Simulation summary

HSE gives the N–F complex (N(O)–F(i)) in α-quartz SiO2 in P3221 (charge -1, spin 1/2, about C1 symmetry, nucleus: O with 2 Si at 1.61 Å, 3.35 Å from the atom with the most spin) an oxygen-17 hyperfine interaction tensor eigenvalue closest to zero of -1.58 MHz, an intermediate-magnitude principal value of the ¹⁷O hyperfine tensor of -1.61 MHz, an oxygen-17 hyperfine interaction tensor eigenvalue farthest from zero of -3.83 MHz and a core-polarisation term of the isotropic ¹⁷O HFCC of 0.35 MHz. HSE predicts that C on O's site next to F on O's site in monoclinic HfO2 in P21/c (charge +2, spin 1/2, on the O site with 3 Hf at a mean 2.08 Å and the O site with 3 Hf at a mean 2.08 Å, about C1 symmetry, nucleus: O with 4 Hf at 2.09 to 2.23 Å, 2.68 Å from the atom with the most spin) has an oxygen-17 hyperfine interaction tensor eigenvalue closest to zero of -3.57 MHz, an intermediate-magnitude principal value of the ¹⁷O hyperfine tensor of -3.69 MHz, an oxygen-17 hyperfine interaction tensor eigenvalue farthest from zero of -9.92 MHz and a core-polarisation term of the isotropic ¹⁷O HFCC of 1.39 MHz.